Simulation summary

At the r2SCAN level, a Si•(Si₂Ge) dangling bond near the HfO2/SiO2/Si0.75Ge0.25(001) interface with the Si0.75Ge0.25 held to the Si in-plane lattice (0.4 Å into the Si0.75Ge0.25 from interface 1, the upper (001) face of Si0.75Ge0.25 against SiO2, total charge 0, reaction: Si-H → bare Si + H on a nearby anion) (remark: one path at one site in one model; only H's modes are counted; the same calculation in HSE06 missed its lab check) shows a ZPE correction to the forward barrier (H) of -0.072 eV, a ZPE(TS) − ZPE(initial state), D isotope of -0.051 eV, a ZPE correction to the reverse activation energy (H) of -0.177 eV, a zero-point contribution to the barrier of the back reaction with deuterium of -0.125 eV, a ZPE correction to the reaction energy (H) of 0.105 eV and a change in reaction energy due to zero-point energy, deuterated of 0.074 eV.
According to r2SCAN, near-interfacial nitrogen vacancy in the Si3N4/Si(001) system (0.3 Å into the amorphous Si3N4 from interface 1, total charge +1, reaction: among the atoms of the N vacancy + H2, a step that breaks H-H and forms Si-H, Si-N and Si-H) (remark: one path at one site in one model; a more direct path may be much lower; only H's modes are counted; not checked against measurements) has a ZPE correction to the forward barrier (H) of -0.024 eV, a ZPE(TS) − ZPE(initial state), D isotope of -0.017 eV, a ZPE correction to the reverse activation energy (H) of -0.094 eV, a zero-point contribution to the barrier of the back reaction with deuterium of -0.067 eV, a ZPE correction to the reaction energy (H) of 0.070 eV and a change in reaction energy due to zero-point energy, deuterated of 0.049 eV.
At the r2SCAN level, a regular Si-O bond near the interface of SiO2 on the polar faces of GaN (1.3 Å into the amorphous SiO2 from interface 1, the Ga face, (0001), of GaN against SiO2, total charge 0, reaction: Si-O + HF → Si-F + H-O) (remark: one path at one site in one model; only H's modes are counted, with one too many at the saddle; not checked against measurements) shows a ZPE correction to the forward barrier (H) of -0.045 eV, a ZPE(TS) − ZPE(initial state), D isotope of -0.032 eV, a ZPE correction to the reverse activation energy (H) of -0.078 eV, a zero-point contribution to the barrier of the back reaction with deuterium of -0.055 eV, a ZPE correction to the reaction energy (H) of 0.033 eV and a change in reaction energy due to zero-point energy, deuterated of 0.023 eV.
At the r2SCAN level, a normally bonded Si-Si pair near the interface between SiO2 and the (001) face of Si0.75Ge0.25 constrained to the Si in-plane lattice parameter (1.6 Å into the Si0.75Ge0.25 from interface 1, total charge +1, reaction: Si-H-Si → Si-Si + H on a nearby anion) (remark: one path at one site in one model; the products have a lower arrangement; only H's modes are counted; not checked against measurements) shows a ZPE correction to the forward barrier (H) of -0.085 eV, a ZPE(TS) − ZPE(initial state), D isotope of -0.060 eV, a ZPE correction to the reverse activation energy (H) of -0.176 eV, a zero-point contribution to the barrier of the back reaction with deuterium of -0.124 eV, a ZPE correction to the reaction energy (H) of 0.091 eV and a change in reaction energy due to zero-point energy, deuterated of 0.064 eV.